We ran DD-PBE0 on HSE06 geometries on a nearest-neighbor Ti<sub>Al</sub>–O<sub>N</sub> pair in w-AlN (charge 0, spin 1, about Cs symmetry, nucleus: Al with 3 N at 1.85 to 1.88 Å and 1 O at 1.86 Å, 3.18 Å from the atom with the most spin, mean of 2 alike) and found that its ²⁷Al C<sub>Q</sub> is 9.63 MHz and its Voronoi spin population of the atom is 0.007 electrons.

When the attack of H<sub>3</sub>PO<sub>4</sub>(aq) that breaks the Si–N bond of Si(NH<sub>2</sub>)<sub>2</sub>(OH)-NHSiH<sub>3</sub> (a cluster representing silicon nitride) (associative attack at 1 molar etchant, with 2 more water molecules included explicitly) is calculated with r2SCAN-D4/SMD//B3LYP-D4 (remark: this method missed its lab check; the change with temperature is unreliable; probably overstates the barrier, as another protonated group would leave first; another path, with a much lower barrier, may be taken instead; ωB97M-V's Si-N barriers are far below those from measured etch rates), the per-bond log10 TST rate (rate in s⁻¹) for 1 M etchant at T = 80 °C is 6.8 and the per-bond log10 TST rate (rate in s⁻¹) for 1 M etchant at T = 160 °C is 8.0.

When an Bi atom dissolved interstitially in amorphous Ta<sub>40</sub>W<sub>35</sub>Si<sub>25</sub> (relaxed from the largest voids, site-averaged) is calculated with DFT-r2SCAN (remark: this method missed its lab check; a learned potential made the glass; other atoms move most in some hops; the glass settled further at some sites; some hops don't start from their lowest state; single hops understate the barrier to diffusion), the lowest single-hop migration barrier is 1.52 eV and the solution energy at the easiest hop's saddle against bulk Bi is 4.92 eV.

When the 2nd TS of Si-O scission in SiO<sub>2</sub> wet etching (etchant H<sub>3</sub>PO<sub>4</sub>, water solvent, cluster model Si(OH)<sub>2</sub>F-OSiH<sub>3</sub>) (2 further explicit waters, etchant at 1 mol/L, associative path; at this point: H transfer) is calculated with ωB97M-V/SMD//B3LYP-D4, the Si-O Wiberg bond order (bond to the leaving group) is 0.45, the IAO-derived charge of the silicon center is 1.93 e and the q<sub>IAO</sub>(leaving O) is -0.92 e.

When the reaction SiHCl3* → SiHCl2* + Cl* on Co/Si-terminated CoSi(100) precovered with 3.4 CO per nm² (1.17 nm² cell) is calculated with r2SCAN+rVV10//rev-vdW-DF2 (remark: the same calculation in rev-vdW-DF2 missed its lab check on clean surfaces' barriers; only an estimate, as no saddle converged; the slab's lower magnetic state isn't used), the reverse barrier referenced to the products adsorbed separately is 0.88 eV and the E<sub>TS</sub> − E(gas-phase reactant) is -1.33 eV.

We ran r2SCAN ΔSCF on a nearest-neighbor Cu<sub>i</sub>–C<sub>O</sub> pair in monoclinic HfO<sub>2</sub> (charge -1, on the O site with 4 Hf at 2.14 to 2.25 Å, atom: Hf with 6 O at 2.10 to 2.38 Å, 1 C at 2.16 Å and 1 Cu at 2.57 Å, 2.2 Å from the defect) (remark: such values missed their lab check, which had only other elements; the frozen core may make Hf's shifts 10 to 20% too large) and found that its E<sub>B</sub>(Hf 4f) − E<sub>B</sub>(Hf 4f, perfect crystal) is -1.23 eV, its initial-state term of ΔE<sub>B</sub>(Hf 4f) (defective minus perfect crystal) is -0.86 eV and its core-hole screening component of the hafnium 4f XPS chemical shift vs. the defect-free crystal is -0.37 eV.

When the gas-phase oxidative addition Ru(cymene) + CH4 → RuH(cymene)(CH3) (cymene: p-cymene) is calculated with ωB97X-V, the Ru Hirshfeld charge (first reactant) is 0.19 e.

When the Ru/o-ZrO<sub>2</sub>/Ru stack in short circuit ((111)-oriented Pca2_1 film, (0001)-oriented metal) (6 cation planes thick, hcp Ru strained to fit the film, abrupt single-domain model, polarization counted from cubic fluorite, with 1/2 O removed and 1/2 N added for each outermost cation at its top interface, polarized toward the top interface, at the interface that the polarization points toward) is calculated with r2SCAN+rVV10 (remark: not checked against measurements), the number of contacts per unit area between film Zr and electrode Ru atoms is 37.2 per nm², the shortest Zr(film)–Ru(electrode) distance is 2.68 Å and the mean contact distance between the film's zirconium and the electrode's ruthenium atoms is 3.28 Å.